At the CCSD(T)//ωB97X-D3(BJ) level, gaseous WI6 (name: tungsten hexaiodide) (remark: not checked against measurements; the neutral has a lower form) shows a vertical ionization energy of 8.36 eV and an adiabatic ionization energy (the cation is rearranged) of 7.28 eV.
According to DD-PBE0 on HSE06 geometries, B on C's site next to B on Si's site in 3C-SiC in F-43m (3C polytype, charge -1, spin 1/2, about C3v symmetry, nucleus: C with 4 Si at 1.88 to 1.90 Å, 6.09 Å from the atom with the most spin, mean of 3 alike) has an isotropic ¹³C hyperfine coupling a of 6.02 MHz, an axial ¹³C hyperfine coupling b (A∥ = a + 2b) of 1.26 MHz and a net spin on the atom (in its Voronoi cell) of 0.011 electrons.
According to r2SCAN-D4//ωB97X-D3(BJ), the gas-phase ligand exchange Sc(acac)3 + AlH3 → ScH(acac)2 + AlH2(acac) (acac: acetylacetonate) (remark: not checked against measurements) has a reaction enthalpy at 298 K of -11.2 kJ/mol.
At the rev-vdW-DF2 level, an ordered monolayer of the alkyne C6H10 (R-C≡CH → RCC* + ½ H2, R = butyl) on bare Ta(110) (5.21 molecules per nm², 2 per cell) (remark: this kind of calculation missed its lab check; such tilts were far too large) shows a mean tilt of the tails from the surface normal of 29 degrees.
At the optB88-vdW//rev-vdW-DF2 level, the reaction O₃* → O₂* + O* on Ru(101̄5) precovered with 2.2 TMM per nm² (1.35 nm² cell, tmm: trimethylenemethane) (remark: the same calculation in rev-vdW-DF2 missed its lab check on clean surfaces' barriers; an adsorbed state may be short-lived; it may split as it lands; the layer has a lower arrangement that the search missed; the layer rearranges into a higher form than its reference, and a lower one may exist; the search may have missed a lower arrangement of the layer; the barrier may be far too high, as the top wasn't joined to the reactant; no saddle, as the path falls straight to the products; further bonds break past the saddle) shows an energy of the proposed path's top above the adsorbed reactant of 0.81 eV.
According to binary-encounter-Bethe (BEB) theory on G0W0 levels//ωB97X-D3(BJ), gaseous ZnMe(NEtMe) (name: (ethylmethylamido)(methyl)zinc) (remark: not checked against measurements) has a total electron-impact ionization cross section at 8 eV of 0.0491 Å², a total electron-impact ionization cross section at 10 eV of 0.435 Å², a total electron-impact ionization cross section at 12 eV of 1.04 Å², a total electron-impact ionization cross section at 15 eV of 2.73 Å², a total electron-impact ionization cross section at 20 eV of 6.40 Å² and a total electron-impact ionization cross section at 30 eV of 11.8 Å².
According to PBEsol ΔSCF on r2SCAN+rVV10 geometries, a C atom (in CHO2; bonded to H and 2 O) of reacted HCOOH (split into CHO2 (on Y) and H (on O)) on (111) facet of Y₂O₃ in the bixbyite structure, hydroxylated to 3.1 bridging OH per nm² (coverage 0.52 per nm²) (remark: not checked against measurements; other products may be lower; less sure, as electrons probably drifted into a level that the hole pulls down) has a core-level C 1s binding-energy shift (relative to C bonded to H and 2 O in gaseous HCOOH) of -3.10 eV.
At the r2SCAN with a full core hole level, an O atom (neighbours Ga at 1.86 Å (which has 4 O), Ga at 1.87 Å (4 O), Zn at 1.98 Å (4 O); 2.4 Å from the defect) at an O vacancy (charge +2; the missing O was bonded to 2 Ga and 1 Zn; nearest metals Zn at 1.7 Å, Ga at 2.2 Å, Ga at 2.6 Å, Ga at 3.1 Å and Zn at 3.1 Å) in gallium zinc oxide (amorphous, 2 Ga per 1 Zn) (1 eV broadening, energy scale calibrated to ZnO's measured peak) (remark: such values missed their lab check; a learned potential made the glass; includes a lasting rearrangement of the glass) shows an onset of the O K-edge absorption (where the cross-section reaches 0.25 Mb) of 532.92 eV, a centroid of the O K-edge absorption (over 528 to 548 eV) of 538.42 eV and a peak energy of the O K-edge absorption (the only peak) of 535.1 eV.
According to PBEsol on HSE06 geometries, a defect pair of a Zr-on-Al substitution and a S-on-N substitution in AlN (charge -1, spin 1/2, about C1 symmetry, nucleus: Al with 3 N at 1.85 to 1.87 Å and 1 S at 2.18 Å, 3.77 Å from the atom with the most spin) (remark: the ground state is unsure) has a quadrupole coupling eQVzz/h of ²⁷Al of 7.46 MHz and a net spin on the atom (in its Voronoi cell) of 0.014 electrons.
At the HSE06 on r2SCAN geometries level, an O atom (bonded to 2 In and 1 Ga; 2.60 Å from the defect) at an O vacancy holding one H (charge -1; as H on metal; the missing O was bonded to 2 In and 1 Ga; nearest metals Ga at 1.6 Å, In at 1.9 Å, In at 2.4 Å, In at 3.1 Å and Ga at 3.1 Å) in indium gallium oxide (amorphous, 2 In per 1 Ga) (remark: such values missed their lab check; a learned potential made the glass; metals trap two of the electrons, and in HSE06 such forms are almost never as stable as charge +1; the sign means little, as η is near 1) shows a quadrupole coupling C_Q of ¹⁷O of 4.29 MHz.
At the DD-r2SCAN level, a defect pair of a Ga monovacancy and a Ca-on-Ga substitution in monoclinic Ga₂O₃ (on the Ga site with 4 O neighbours at a mean 1.84 Å and the Ga site with 4 O neighbours at a mean 1.84 Å, net spin 4 μB at charge +2 and 3 μB at charge +1, in a metastable form at charge +1) (remark: it has rearranged away from the named sites; one charge is never the lowest (negative U); the same atoms are lower as another defect; the spin is unsure; from an extrapolated curve; such barriers missed their lab check, and real ones can be far lower) shows a classical capture barrier from the configuration-coordinate curves (electron capture at charge +2) of 1.11 eV.
According to r2SCAN, interstitial He diffusion in Al in Fm3̄m (remark: not checked against measurements) has a migration barrier for diffusion in three dimensions (without zero-point energy) of 0.14 eV and a migration barrier for diffusion in three dimensions (with zero-point energy) of 0.10 eV.
According to rev-vdW-DF2//r2SCAN+rVV10, the ligand transfer F* + BCl3 → Cl* + BFCl2, which hands Cl to a top Ga atom (originally bonded to 5 F; already with 2 Cl in place of as many F) on 5-fold site on the GaF₃(011̄2) surface (2.01 nm² cell) (remark: r2SCAN+rVV10 missed its lab check on barriers; a higher saddle may lie on the way; other bonds change too; the saddle covers only part of the step) has a reverse barrier (from the adsorbed products) of 1.49 eV.
At the rev-vdW-DF2//r2SCAN+rVV10 level, the reaction O-H* + O-ZnMe* → (O)2Zn* + CH4 (later ligand exchange; following O-H* + ZnMe2 → O-ZnMe* + CH4; the grafted Zn is bonded to one O and one OH of the surface) on hydroxylated wurtzite ZnO(0001), with 5.6 bridging OH per nm² (1.08 nm² cell) (remark: not checked against measurements; may be largely strain; the polar slab has an unscreened field) shows a reaction energy (to the separated products) of 0.91 eV, a reaction energy (to the adsorbed products, before desorption) of 0.81 eV and a desorption energy of the gaseous product of 0.10 eV.
At the HSE06 level, a Ga dangling bond (backed by two As and one O) with added NH2 near the interface of Al2O3 on cation-terminated In0.5Ga0.5As(001) (0.3 Å into the In0.5Ga0.5As from interface 2, the lower cation-terminated (001) face of In0.5Ga0.5As against Al2O3) (remark: one site in one model; shallow levels aren't counted; a lower structure may be missing; the passivant also bonds to other atoms) shows a stable charge across the gap of In0.5Ga0.5As of 0.00 e.
At the RPBE ΔSCF on r2SCAN+rVV10 geometries level, a Si atom (in a molecule with no bond to the surface; bonded to N and 3 C; one of 2 alike) of intact adsorbed SiMe3(NHSiMe3) on pristine Ir(111) (coverage 0.98 per nm²) (remark: its lab check passed, but had no case like this; at best metastable, as a reacted form is lower) shows a core-level Si 2p3/2 binding energy (from the Fermi level, calibrated to one measured line) of 99.76 eV.
At the LAK on r2SCAN geometries level, In_Zn-doped cubic ZnS (F-43m) at 1.56% Zn-site occupancy (4.0×10^20 cm^-3) (periodic array of neutral dopants, at the undoped r2SCAN lattice, no spin-orbit coupling) (remark: not checked against measurements; the conduction band edge is ill-defined) shows a shift on doping of the lowest level into which the conduction band edge splits (majority spin) of -0.626 eV, a spectral weight of the lowest level into which the conduction band edge splits (majority spin) of 24 %, a shift on doping of the second-lowest level into which the conduction band edge splits (majority spin) of 0.121 eV and a spectral weight of the second-lowest level into which the conduction band edge splits (majority spin) of 75 %.
According to r2SCAN, a free-standing 1.08 nm diameter [100] nanowire of ScAl in Pm3̄m (16 atoms per repeat, as Al8Sc8) (remark: not checked against measurements; magnetic here, unlike the bulk, perhaps spuriously) has an excess energy over the bulk crystal (0 K) of 0.693 eV/atom and an excess energy per nominal surface area (0 K) of 1.56 J/m².
According to r2SCAN on HSE06 geometries, a defect pair of a W-on-Hf substitution and a La-on-Hf substitution in baddeleyite-type HfO₂ (charge 0, spin 1/2, about C1 symmetry, nucleus: Hf with 7 O at 2.04 to 2.39 Å, 3.47 Å from the atom with the most spin) (remark: hardly checked against measurements for such a metal; the isotropic part lacks core polarization) has an isotropic ¹⁷⁷Hf hyperfine coupling a of 6.41 MHz and an axial ¹⁷⁷Hf hyperfine coupling b (A∥ = a + 2b) of 0.60 MHz.
At the HSE06 on r2SCAN geometries level, a Zn atom (neighbours O at 1.92, 1.95 and 1.97 Å; H at 1.81 Å; nearest metal Zn at 3.06 Å; 1.81 Å from the defect) at interstitial H (charge -1; as H on metal; nearest metals Zn at 1.8 Å, In at 1.9 Å, Zn at 2.3 Å, Zn at 2.9 Å and In at 3.5 Å) in amorphous In-Zn oxide (In:Zn = 2:1) (remark: such values missed their lab check; a learned potential made the glass; usually not the lowest form at this charge) shows a quadrupole coupling C_Q of ⁶⁷Zn of 27.5 MHz and a field-gradient asymmetry η of 0.65.
At the HSE06 level, an Os-on-Al substitution in α-Al₂O₃ in R3̄c (charge +1, spin 1, about C1 symmetry, nucleus: O with 3 Al at 1.85 to 2.00 Å and 1 Os at 1.99 Å, 1.99 Å from the atom with the most spin) (remark: not fully relaxed) shows a principal ¹⁷O hyperfine value (smallest in size) of 1.78 MHz, a principal ¹⁷O hyperfine value (middle in size) of 3.31 MHz, a principal ¹⁷O hyperfine value (largest in size) of -11.8 MHz and a core-polarization part of the isotropic ¹⁷O hyperfine coupling of 2.81 MHz.
According to HSE06 on r2SCAN geometries, an O atom (bonded to 1 In and 3 Zn; 3.37 Å from the defect) at interstitial H (charge -1; as a hydroxyl; nearest metals Zn at 2.4 Å, Zn at 2.4 Å, Zn at 2.7 Å, Zn at 2.8 Å and Zn at 2.9 Å) in indium zinc oxide (amorphous, 1 In per 3 Zn) (remark: such values missed their lab check; a learned potential made the glass; it may ionize in a larger cell; metals trap two of the electrons, and in HSE06 such forms are almost never as stable as charge +1; includes a lasting rearrangement of the glass) has a quadrupole coupling C_Q of ¹⁷O of -3.23 MHz.
At the PBEsol ΔSCF on r2SCAN+rVV10 geometries level, a C atom (bonded to H, 2 C and Ru; C-C 1.50 to 1.54 Å, C-Ru 2.15 Å; one of 2 alike) of intact adsorbed (benzene)(1,3-cyclohexadiene)ruthenium on bare Co(0001) (coverage 1.19 per nm²) (remark: its lab check passed, but had no case like this; partly dissociated, with a bond stretched by over 18%) shows a core-level C 1s binding energy (from the Fermi level, calibrated to one measured line) of 283.96 eV.
At the ωB97X-D3(BJ) level, the addition Ta((CH₃)₃CN)(N(CH₃)₂)3(g) + SiH₂Cl₂(g) → Ta(SiH₂ClNC(CH₃)₃)(N(CH₃)₂)3Cl(g) shows a Si-Cl distance (broken bond, in the product) of 3.52 Å, a Si-Cl Mayer bond order (broken bond, in the product) of 0.00, a Ta-Cl distance (new bond in the product) of 2.46 Å, a Ta-Cl Mayer bond order (new bond in the product) of 0.95, a Si-N distance (new bond in the product) of 1.69 Å and a Si-N Mayer bond order (new bond in the product) of 1.14.
At the r2SCAN with semicore states level, an O atom (bonded to 4 In at 2.10 to 2.38 Å) in amorphous In-Ga oxide (In:Ga = 3:1) (defect-free, quenched sample 5) (remark: such values missed their lab check; a learned potential made the glass) shows a quadrupole coupling C_Q of ¹⁷O of -3.02 MHz.
At the PBEsol ΔSCF on r2SCAN+rVV10 geometries level, a C atom (in C2H3O2; bonded to 2 O and C) of the adsorbed product of the step OH* + AcOH → OAc* + H2O on hydroxylated anatase TiO₂(001) slab with 4.7 terminally bound OH per nm² of surface (coverage 0.78 per nm²) (remark: not checked against measurements; the real surface's full reconstruction is left out; the product may have lower forms; less sure, as electrons probably drifted into a level that the hole pulls down) shows a core-level C 1s binding-energy shift (relative to C bonded to 2 O and C in gaseous AcOH) of -1.02 eV.
According to HISS, interstitial O near the interface of amorphous HfO2 on amorphous InGa3Zn2O8 (4.1 Å into the amorphous HfO2 from interface 2, bonded to 2 Hf + 1 O at charge 0, bonded to 5 Hf at charge -2) (remark: one site in one model; a metastable level in HSE06; not converged with the cell's size; its depth differs with its charge; the same calculation in HSE06 missed its lab check) has a transition level above valence band of amorphous InGa3Zn2O8 (-1/-2) of 1.99 eV.
At the PBEsol level, the band of the Si-O stretch of OH bonded to Si (mixed with the motion of the slab's own bonds; 4 modes per cell) at the reacting site after the step O-HfCl3* + glycol → O-HfCl2(OCH2CH2OH)* + HCl (earlier: HfCl4 binds at O-H and loses Cl as HCl) on alpha-cristobalite SiO₂ (101) surface carrying 4.9 × 10¹⁴ single silanols/cm² (1.6 nm² cell) (remark: not checked against measurements; another conformer than in r2SCAN+rVV10; the product may have lower forms; rough, from few k-points) shows an infrared intensity (per cell, summed over both in-plane directions) of 680 km/mol.
At the r2SCAN ΔSCF level, a Hf atom (bonded to 6 O at 2.03 to 2.37 Å and 1 H at 2.17 Å; bonded to the added H; 3.0 Å into the amorphous HfO2 from the electrode's outer plane) at H on O's site (1.3 Å outside the electrode's outer plane) in a stack of a-HfO₂ between two W(110) contacts (6.2 extra O/nm²) (remark: atoms' shifts narrowly missed their lab check; one small model of the interface; the stack has a lower, rebuilt form; without the defect, a final state screened by an electron from the metal, up to 1 eV under the poorly screened one; a final state screened by an electron from the metal, up to 1 eV under the poorly screened one; the frozen core made Hf's shifts 21% too large in test molecules) shows a core-level Hf 4f binding-energy shift (relative to the same atom without the defect) of -0.20 eV.
According to PBEsol (partly with r2SCAN force constants) + T-matrix and Boltzmann transport, an interstitial F atom in AlAs (charge -1, no free-carrier scattering) (remark: the same calculation in r2SCAN missed its lab check on dopants that give free carriers; the defect's scattering is probably a little low) has a lattice thermal conductivity at 300 K (1e17 defects/cm³) of 70.4 W/(m K), a lattice thermal conductivity at 300 K (1e18 defects/cm³) of 69.3 W/(m K), a lattice thermal conductivity at 300 K (1e19 defects/cm³) of 60.9 W/(m K), a lattice thermal conductivity at 300 K (1e20 defects/cm³) of 34.7 W/(m K) and a lattice thermal conductivity at 300 K (1e21 defects/cm³) of 13.5 W/(m K).
At the r2SCAN level, interstitial H near the SiO₂/Si(110) interface (4.4 Å into the amorphous SiO2 from interface 1, bonded to 1 O at charge +1, bonded to 1 Si at charge -1, Fermi level at the VBM of Si, against H2 molecules) (remark: one site in one model; its depth differs with its charge; not checked against measurements) shows a formation energy (charge +1) of 1.11 eV.
According to PBE0-D3(BJ)//ωB97X-D3(BJ), the gas-phase dissociation NbCl5(PMe3) → NbCl5 + PMe3 (remark: not checked against measurements) has a bond dissociation energy at 0 K of 1.40 eV.